Computed values

crystal; symmetry; case; functional; calculated band gap [eV]
tetragonal Mn3 N1 Pt1; P-4m2; -; DFT-LDA; 0.0
cubic Pt1 Re1 Sb1; F-43m; on the lattice of MnPtSb; DFT-LDA; 0.0